Calculated properties

[HSE06 hybrid DFT] YScPd (P31m), neutral Sc-on-Y antisite, 27-atom cell, from the pure elements (remark: doubtful: it includes the strain energy of another functional's geometry): defect formation enthalpy ΔH_f = 0.12 eV
[HSE06 hybrid DFT] TaVRh6 (P4/mmm), neutral V vacancy, 32-atom cell, from the pure elements (remark: doubtful: it includes the strain energy of another functional's geometry): defect formation enthalpy ΔH_f = 3.82 eV
[r2SCAN+D3(BJ)+SOC] Ba3Rh7B2 (C2/m), point defect v(B)^{×}, 36-atom supercell, elemental reference states (remark: doubtful: it includes the strain energy of another functional's geometry): defect formation enthalpy ΔH_f = 2.70 eV
[MACE-MPA-0 (machine-learned potential)] Ti4Cu3O12 (Im-3), point defect v(Cu)^{×}, 38-atom supercell, elemental reference states: defect formation enthalpy ΔH_f = 2.87 eV
[r2SCAN meta-GGA] MoPtNi4 (F-43m), neutral Mo-on-Ni antisite, 24-atom cell, from the pure elements: defect formation enthalpy ΔH_f = 0.82 eV
[DFT-LDA] Y8CSe3S4 (R-3m), point defect v(Y)^{×} (next to 3 S and 3 Se), 32-atom supercell, elemental reference states (remark: doubtful: it includes the strain energy of another functional's geometry): defect formation enthalpy ΔH_f = 1.99 eV
[r2SCAN meta-GGA] Cd3ZnSe2Te2 (Pmm2), point defect v(Cd)^{×} (site 3 of 3), 32-atom supercell, elemental reference states: defect formation enthalpy ΔH_f = 2.80 eV
[r2SCAN meta-GGA] In5GaP4As2 (P-4m2), neutral As vacancy, 24-atom cell, from the pure elements: defect formation enthalpy ΔH_f = 2.58 eV
[WC] ScGa4AlN6 (P3m1), point defect Sc(Ga)^{×} (site 1 of 4), 36-atom supercell, elemental reference states (remark: doubtful: it includes the strain energy of another functional's geometry): defect formation enthalpy ΔH_f = -2.16 eV
[DFT (PBEsol)] LaCuO3 (P21/c), neutral La vacancy, 40-atom cell, from the pure elements: defect formation enthalpy ΔH_f = 12.04 eV
[MACE-MPA-0 (machine-learned potential)] V3WMn4 (Pmmm), point defect Mn(V)^{×} (14-fold site), 32-atom supercell, elemental reference states: defect formation enthalpy ΔH_f = 0.81 eV
[HSE06 hybrid DFT] TiV2WSi8 (P2), neutral V vacancy (10-fold site), 36-atom cell, from the pure elements (remark: doubtful: it includes the strain energy of another functional's geometry): defect formation enthalpy ΔH_f = 3.47 eV
[SevenNet-l3i5 (machine-learned potential)] NaSrLaBr6 (P3), point defect Na(i)^{×}, 27-atom supercell, elemental reference states: defect formation enthalpy ΔH_f = -0.75 eV
[mBEEF] InGa6P2As5 (Cm), point defect Ga(P)^{×} (next to 2 Ga and 2 In), 28-atom supercell, elemental reference states (remark: doubtful: it includes the strain energy of another functional's geometry): defect formation enthalpy ΔH_f = 2.36 eV
[r2SCAN meta-GGA] In2Al2N3P (Pm), point defect v(Al)^{×} (next to 3 N and 1 P), 32-atom supercell, elemental reference states: defect formation enthalpy ΔH_f = 3.38 eV
[r2SCAN meta-GGA] Au4In7Bi (P-43m), point defect Au(i)^{×}, 24-atom supercell, elemental reference states: defect formation enthalpy ΔH_f = 0.98 eV